Calculated properties

## monoclinic ZrO2 [P21/c], vanadium (V, which isn't a vacancy) on Zr's site, in its lowest form at each charge
DFT (r2SCAN) results
remark: not checked against measurements
relaxation volume ΔV_rel of the -1 charge state, Fermi energy at the valence band edge: -3.0 Å^3
relaxation volume in charge state -1 with the Fermi level at the conduction band minimum: -3.1 Å^3

## o-HfO2 [Pca21, orthorhombic], lanthanum–vacancy defect pair (La_Hf–V_O), charge 0, spin 1/2, on the O site with 3 Hf at a mean 2.10 Å, about C1 symmetry, nucleus: Hf with 6 O at 2.04 to 2.20 Å, with the most spin
r²SCAN on HSE06 geometries results
remark: the electron may be partly the host's own
spin-up minus spin-down electron count in the atom's Voronoi cell: 0.266 electrons

## amorphous In-Ga-O with In:Ga = 2:1, O atom (bonded to 3 In and 1 Ga; to 2 In and 1 Ga without the defect; 3.87 Å from the defect) at interstitial H (charge +1; as a hydroxyl; nearest metals In at 2.5 Å, In at 2.6 Å, Ga at 2.6 Å, In at 3.0 Å and In at 3.3 Å)
DFT (r2SCAN) results
remark: not checked against measurements; a learned potential made the glass; without the cell's charged background, about 0.2 eV higher per unit of positive charge; with the core hole its sign may differ
ΔE_B(O 1s, initial state) with respect to the pristine-film O average: 0.14 eV
O 1s binding energy shift without final-state effects, relative to the same atom in the absence of the defect: 0.39 eV

## H-covered InN(0001), reaction N2H4(g) + H* → N2H3* + H2(g) (exchange with a surface group; the molecule's H atom bonds to the surface group's H atom, and the rest of the molecule stays on the surface) at a surface In atom, H on three top atoms in four, 1.30 nm² cell
rev-vdW-DF2//r²SCAN+rVV10 results
remark: not checked against measurements; other bonds change too
adsorption energy before reaction (negative if bound): -1.71 eV
reaction energy with both reactants and products at infinite separation: -0.99 eV
energy of reaction from isolated reactants to adsorbed products, before any product desorbs: -0.95 eV
desorption energy of the gaseous product: -0.04 eV

## a-InGaZnO4 (cooling rate 270 K/ps), O atom (of a hydroxyl; neighbours Ga at 1.92 Å (which has 4 O), Zn at 2.17 Å (4 O), In at 2.19 Å (6 O); H at 0.989 Å; 0.99 Å from the defect) at interstitial H (charge +1; as a hydroxyl; nearest metals Ga at 2.4 Å, Zn at 2.6 Å, Ga at 2.6 Å, In at 2.7 Å and In at 2.7 Å)
LAK with a full core hole on r²SCAN geometries results
remark: such values missed their lab check; a learned potential made the glass
O K-edge absorption onset shift relative to the same atom without the defect: 2.35 eV
change in oxygen K-edge X-ray absorption centroid energy from that of the same atom without the defect: 1.02 eV

## gas-phase dissociative ionization e⁻ + PMe2Ph → PMe2⁺ + Ph + 2 e⁻
CCSD(T)//ωB97X-D3(BJ) results
remark: not checked against measurements
minimum energy thermochemically required for the reaction at 0 K: 11.57 eV

## gaseous AsCl2(hmds), name: (bis(trimethylsilyl)amino)dichloroarsine
binary-encounter-Bethe (BEB) theory on Hartree-Fock orbitals with an ωB97M-V threshold results
remark: not checked against measurements
electron collisional ionisation rate coefficient in a Maxwellian plasma with kT_e = 2 eV: 6e-16 m³/s
electron collisional ionisation rate coefficient in a Maxwellian plasma with kT_e = 3 eV: 5.5e-15 m³/s
electron collisional ionisation rate coefficient in a Maxwellian plasma with kT_e = 5 eV: 4e-14 m³/s
electron collisional ionisation rate coefficient in a Maxwellian plasma with kT_e = 10 eV: 2.3e-13 m³/s

## gaseous MgF, name: magnesium monofluoride
binary-encounter-Bethe (BEB) theory on Hartree-Fock orbitals with an ωB97M-V threshold results
remark: this method missed its lab check
peak total electron-impact ionisation cross-section: 3.82 Å²

## ZrN [Fm-3m], C on N's site at the coherent twin boundary through the cations on (111)
DFT (r2SCAN) results
carbon Bader net charge at the nearest site to the fault plane: -2.16 e
nearest-neighbour distance of C at the site closest to the fault plane: 2.25 angstrom
carbon Bader net charge away from the fault (bulk-like site): -2.22 e
nearest-neighbor distance of C far from the fault: 2.279 angstrom
defect relaxation volume away from the fault, in the bulk-like region: 2.0 Å^3

## single adatom of Hf at a step of type A (square microfacet) on Os(0001)
transition-state theory on r²SCAN+rVV10 results
remark: this method missed its lab check on barriers; the program warned about an electronic state; the prefactor is assumed, and may be tenfold off
exchange-mediated step-descent rate per path, 25 °C: 8.8e-05 s⁻¹
exchange-mediated step-descent rate per path, 100 °C: 0.17 s⁻¹
exchange-mediated step-descent rate per path, 250 °C: 950 s⁻¹
exchange-mediated step-descent rate per path, 400 °C: 110000 s⁻¹

## W_Ru substitutional defect at the coincidence-site interface of RuAl(110) and cubic (3C) SiC(111) with Si termination, one solute atom per 1.64 nm², with SiC strained 0.8% and -1.3% to fit a 13:20 surface-cell match at 16.1° rotation
RPBE results
remark: the same calculation in r2SCAN missed its lab check; an idealized interface, with no sites tried inside the SiC; includes a transfer of charge that parted faces wouldn't have
solute-induced change in the work of separation per solute atom in the Rice-Wang model, solute on the SiC side after fracture (negative = embrittling): 1.81 eV

## non-crystalline In–Ga–Zn oxide with [In]:[Ga]:[Zn] = 1:1:2, In atom (with a share of the trapped electrons; neighbours O at 2.14, 2.20, 2.31 and 2.34 Å; nearest metal Zn at 2.75 Å; 1.69 Å from the defect) at an O vacancy with one H 4.3 Å away (charge -1; as H on metal; the missing O was bonded to 2 In and 2 Zn; the metals nearest to the vacant site are In at 1.7 Å, Zn at 1.9 Å, Zn at 2.0 Å, Zn at 2.6 Å and Zn at 3.3 Å)
HSE06 ΔSCF on r²SCAN geometries results
remark: not checked against measurements; a learned potential made the glass; it may ionize in a larger cell; metals trap two of the electrons, and in HSE06 such forms are almost never as stable as charge +1; includes a lasting rearrangement of the glass; without the cell's charged background, about 0.2 eV higher per unit of positive charge
core-electron binding energy shift ΔCEBE of In 3d from the In mean in the defect-free film: -0.27 eV

## AlN [P63mc, hexagonal], C interstitial at the c-screw threading dislocation, b = [0001], line direction [0001], lowest-energy core found, one defect every 10.0 Å along the line
DFT (r2SCAN) results
remark: not checked against measurements
charge transition level ε(-1/-2) in the bulk, relative to the VBM: 3.68 eV

## hydroxylated anatase TiO2(001), with 4.7 terminal OH per nm², reaction O-H* + MgCp2 → O-Mg(C5H5)* + CpH (first ligand exchange), 1.28 nm² cell
r²SCAN+rVV10 results
ZPE contribution to the overall reaction energy, with reactants and products both at infinite separation: -0.04 eV

## otherwise unpassivated GaAs(110) surface, reaction H* + H* → H2(g) (recombinative desorption) at two bonded surface atoms (Ga-H and Sb-H), lateral cell area of 1.35 nm²
HSE06-D3(BJ)//r²SCAN+rVV10 results
remark: r2SCAN+rVV10 missed its lab check on barriers
activation energy E_a: 1.14 eV
E_a,rev (from adsorbed products): 1.31 eV

## aqueous cleavage of the Si-O bond of Si(NH2)2(OH)-OSiH3 (a cluster model of silicon oxynitride) by HO2⁻ (keeping its O-O bond), plus 3 explicit H2O, etchant conc. 1 M, proceeding associatively
ωB97M-V/SMD//B3LYP-D4 results
remark: this method missed its lab check
ΔE_elec of the adduct intermediate Int3 vs. separated reactants: -69.9 kJ/mol
electronic energy of TS4 (Si–O bond cleavage) relative to the separated reactants: -31.1 kJ/mol
product complex (PC) electronic energy relative to infinitely separated reactants: -53.9 kJ/mol

## ZnO (hexagonal, P63mc) with 6.25% Tl occupancy on the Zn site (2.6×10²¹ cm⁻³), periodic neutral impurities, r2SCAN lattice of the undoped host, spin-orbit coupling neglected
TASK on r²SCAN geometries results
remark: not checked against measurements; its carriers are neither clearly free nor bound; the conduction band edge is ill-defined
lowest majority-spin CBM sublevel shift (doped minus undoped): -1.166 eV
spectral weight of the lowest CBM-derived majority-spin level: 65 %
doping-induced conduction band edge shift ΔE_c for the second split level from the bottom (majority spin): 1.214 eV
spectral weight of the second-lowest component of the split conduction band edge, spin majority: 31 %

## LiTaO3(10-11) [R3c, rhombohedral], LiNbO3-type structure, 16.9 Å slab relaxed in a 1×1 surface cell, corrugated cut interlocking by 0.60 Å, O-terminated on both faces, on one face, O atom 1.43 Å below the outermost atom
DFT (r2SCAN) results
remark: may depend on the slab's thickness; the slab may have begun to change phase, so it may depend on the thickness
outward relaxation relative to the bulk-terminated position: 0.17 angstrom
lateral displacement relative to the bulk-terminated position: 0.18 angstrom
Bader charge: -1.31 e
nearest O–Li separation: 1.877 angstrom

## tetragonal rutile SnO2, technetium-for-tin substitution (Tc_Sn), total magnetic moment 2 μB for q = +1 and 3 μB for q = 0
DD-r²SCAN results
(+/0) level relative to the valence band maximum: 1.77 eV
(+/0) level's depth below the conduction band minimum: 2.22 eV

## HF2⁻-induced splitting of Ge(OH)F2-SiH3 (SiGe model cluster) at its Ge–Si bond under aqueous conditions, plus 3 explicit H2O, etchant conc. 1 M, proceeding associatively
ωB97M-V/SMD//B3LYP-D4 results
remark: this method missed its lab check; no saddle was found, so a constrained structure stands in for it
TS1 electronic energy relative to the free reactants (Ge-F bond forms): -39.5 kJ/mol

## fluorine-terminated silicon (110) with one Si-F bond per top-layer atom, etch step F2(g) → F (on the site's neighbour Si) + F (on the site's own Si), with the surface's Si-Si parted (the first reaction of F2 near the Si-Si back bond of (*Si)(*SiF)2SiF), 1.25 nm² slab model
HSE06-D3(BJ)//r²SCAN+rVV10 results
remark: not checked against measurements
reactant adsorption energy (negative if bound): -0.04 eV
product energy relative to the separated reactants: -6.66 eV

## β-Si3N4 [P63/m], Re on Si's site, charge +1, spin 1, about Cs symmetry, nucleus: Si with 4 N at 1.72 to 1.74 Å, 3.09 Å from the atom with the most spin, mean of 2 alike
hybrid DFT (HSE06) results
spin-up minus spin-down electron count in the atom's Voronoi cell: 0.014 electrons
l = 0 projected spin population in the atom's PAW sphere: 0.002 electrons
l = 1 component of the spin population in the atom's PAW sphere: 0.003 electrons
d-projected spin magnetization within the atom's PAW sphere: 0.004 electrons

## 4H-SiC [P63mc, hexagonal], boron–chlorine defect pair (B_C–Cl_C), 4H polytype, charge -1, C1 symmetry, local vibrational mode: the only one, mainly a stretch of Si-B
DFT (r2SCAN) results
remark: may lie within the host's longitudinal optical band
harmonic vibrational wavenumber: 976 cm^-1
harmonic wavenumber ν̃ after ¹¹B → ¹⁰B isotope substitution of the defect boron atom: 1008 cm^-1
wavenumber ν̃ in the harmonic approximation (Si-30 replacing one Si-28 atom 1.85 Å away from the defect's B): 972 cm^-1

## the aqueous oxidation of the Si-Si bond of SiH(SiH3)2-SiH3 (a cluster model of silicon) by H2O2, no further explicit waters, etchant at 1 mol/L, one-step oxidation
DLPNO-CCSD(T)/CBS//B3LYP-D4 plus ωB97M-V/SMD solvation results
remark: this method missed its lab check; the change with temperature is unreliable; another saddle is lower in this method
log10 of the pseudo-first-order Eyring rate constant per bond in s⁻¹ at 80 °C and 1 mol/L etchant: -13.6

## monoclinic Ga2O3, lithium–hydrogen defect pair (Li_Ga–H_i), charge +1, spin 1, on the Ga site with 4 O at a mean 1.84 Å, about Cs symmetry, nucleus: O with 1 Li at 1.88 Å and 2 Ga at 1.89 to 2.00 Å, with the most spin, mean of 2 alike
r²SCAN on HSE06 geometries results
C_Q(¹⁷O): -10.4 MHz
spin-up minus spin-down electron count in the atom's Voronoi cell: 0.724 electrons

## ZnF2(110) with one added ZnF2 unit, reaction Zn* + 2 F* + SiBr4(g) → ZnFBr(g) + SiFBr3(g) at the added Zn atom (originally bonded to 5 F), 1.65 nm² cell
r²SCAN+rVV10 results
remark: this method missed its lab check on which materials etch
overall reaction energy per removed atom: 1.17 eV

## non-crystalline In–Ga–Zn oxide with [In]:[Ga]:[Zn] = 3:1:1, Ga atom (bonded to 4 O at 1.80 to 1.85 Å), quenched structure 5, no defects
DFT (r2SCAN) results
remark: such values missed their lab check; a learned potential made the glass
⁷¹Ga C_Q: -16.7 MHz
EFG tensor asymmetry: 0.18

## P21/c Hf0.5Zr0.5O2 with 6.25% of the cations replaced by Mg and 12.5% by Nb, σ = 0, single SQS configuration, Hf13Zr13Nb4Mg2O64
r²SCAN+rVV10 results
remark: not checked against measurements
bulk modulus K (VRH): 175 GPa
G_VRH: 94 GPa

## O vacancy near the interface of SiO2 on polar 4H-SiC surfaces, 3.1 Å into the amorphous SiO2 from interface 1, the Si face, (0001), of 4H-SiC against SiO2, total charge +1, reaction: Si-H-Si → Si-Si + H on a nearby anion
DFT (r2SCAN) results
remark: one path at one site in one model; not checked against measurements
activation barrier in the forward direction: 2.39 eV
E_a,rev: 2.05 eV
reaction energy ΔE_r (E_FS − E_IS): 0.33 eV

## pristine Mo(110), band of the C-C stretch of C bonded to three C and Mo (mixed with the bend of CH bonded to two C and three Mo; one mode per cell) at the reacting site after the step Pt(MeCp)Me3 → Pt(MeCp)Me2* + Me*, A_cell = 1.1 nm²
rev-vdW-DF2 results
remark: not checked against measurements; other bonds also changed, which the equation doesn't show; the product may have lower forms
IR band intensity per simulation cell (electric field along the surface normal): 0.3 km/mol

## Ag/Rh(111) (single adatom, 1.5% biaxial compression)
DFT (PBEsol) results
adatom–Rh bond length (shortest) at the lowest-barrier diffusion transition state: 2.62 angstrom
height h at the TS of the most favorable hop, above the top atom of the clean surface: 2.22 angstrom
Bader charge at the saddle point for the most favorable hop: 0.14 e
magnitude of the adatom's Hirshfeld spin moment at the transition state of the lowest-barrier hop: 0.00 Bohr magnetons

## a-GeS2, reaction Ge-S + H2S → Ge-SH + H-S of one molecule with one Ge-S bond, for one 2.14 Å Ge–S bond chosen for its low-energy transition state, attacked Ge coordinated by 3 S, leaving S by 2 Ge, Ge–S–Ge angle 100°
PBE0-D3(BJ) on r²SCAN+rVV10 geometries results
remark: a learned potential made the glass; the attacked bond doesn't fully break
calculated HOMO–LUMO gap of the transition-state cell at Γ: 3.12 eV
calculated zone-centre energy gap of the cell at the product geometry: 2.96 eV